DFT results

- Er₃Pt₄ (No. 148), (145̄0) surface: r²SCAN surface energy 1.3 J/m2
- CaNiSiH (No. 62), (001) surface, spin polarisation off: r²SCAN+rVV10 surface energy 1.1 J/m2
- ThNI (P4/nmm), (001) surface: rev-vdW-DF2 ionization energy 6.1 eV
- NbTe₂I₂ (No. 2): HSE06+D3 net magnetic moment 0.0 μB/atom
- WSe2: monolayer WSe2 with 2 Nb added, and 1 Se and 2 W removed, structure 5b5a2c: our DFT code (PBEsol) energy from the start -3.70 eV
- LiSr₂Cu₃Se₄ (No. 11), copper vacancy (V(Cu)): the study of a defect (r²SCAN+rVV10, against HSE06's band edges) defect's formation energy in mid-gap, under the growth that favours it -0.39 eV
- SnAs2O7 (C2/c): r²SCAN+rVV10 volume 14 Å³/atom
- ThSiTe (No. 139): r²SCAN+rVV10 formation energy -1.0 eV/atom
- ZrPSe (I4/mmm): r²SCAN+rVV10 volume 18 Å³/atom
- wurtsalt ZnZrN₂: HSE06 computed least direct gap 3.94 eV
- CsPbZrF₇ (No. 63): r²SCAN net magnetic moment 0.0 μB/atom
- Lu₃ScV₄O₁₆ (No. 115): HSE06 computed band gap 4.4 eV
- Si: silicon with 1 C and 1 Si added, in charge state +2, structure c7a0d7: our DFT code (PBEsol) energy from the start -0.66 eV
- LiIO₂Cl₂ (No. 63): r²SCAN net magnetic moment 0.0 μB/atom
- InSb₂O₄Cl (No. 123): r²SCAN volume 15 Å³/atom
- CaYGa₂ (No. 59): PBE density 4.41 g/cm³, energy above competing phases 14 meV/atom, cohesive energy 3.39 eV/atom, states at Fermi level 0.67 per eV per atom
- CsKMg₂Cl₆ (No. 187): r²SCAN+rVV10 formation energy -2.3 eV/atom
- BAs grown in a hydrogen ambient (10^−1 bar, 900 °C, anion share 0) with Be at a doping level of 10^18.5 cm⁻³ and given a post-growth anneal at 600 °C: VASP (PBEsol) (remark: an upper limit) log10 of the compensating charge per cm³ 12
- Rb₃W₂Co₄As₆ (No. 139), (001) surface: r²SCAN work function 1.5 eV
- Ca₆IrPt₂ (No. 189): r²SCAN density 6.02 g/cm³, energy above competing phases 19 meV/atom, cohesive energy 4.10 eV/atom, states at Fermi level 0.33 per eV per atom
- Li3TaTe4 (P-43m): r²SCAN+rVV10 density 4.27 g/cm³, energy above competing phases 90 meV/atom, cohesive energy 3.64 eV/atom
- ScAg₂Al (No. 225), (111) surface: PBE surface energy 1.2 J/m2
- RhTeI (No. 59): r²SCAN+rVV10 formation energy -0.4 eV/atom
- YTeCl (Pmmn): vdW-DF-cx formation energy -1.9 eV/atom